Calculations on NaBiO2 in Fdd2, no. 43 with optB86b-vdW yield a crystallographic density Dx of 7.20 g/cc and an energy relative to competing phases of 19 meV atom⁻¹. With r2SCAN meta-GGA, we obtain for Nb4Ge3 in Pbam, no. 55 a crystallographic density Dx of 8.41 g/cc, an energy relative to competing phases of 21 meV atom⁻¹, an E_coh per atom of 5.83 eV per atom and a N(EF) of 0.38 per eV per atom. Calculations on YMn3Cu2 in P6/mmm, no. 191 with r2SCAN meta-GGA yield a crystallographic density Dx of 6.35 g/cc, an energy relative to competing phases of 62 meV atom⁻¹, an E_coh per atom of 3.69 eV per atom and a N(EF) of 0.65 per eV per atom. With r2SCAN+rVV10, we obtain for ScWP2 in P63/mmc a crystallographic density Dx of 7.41 g/cc, an energy relative to competing phases of 307 meV atom⁻¹, an E_coh per atom of 5.69 eV per atom and a N(EF) of 0.71 per eV per atom.